ordered In0.2Ga0.8As0.4P0.6 in P1, No. 1 by PET-OMat-S+D3(BJ) (machine-learned potential) -> K_0 71 GPa
Cd8S4TeSe3 in P3m1 by PET-OMAD-S (machine-learned potential) -> K_0 53 GPa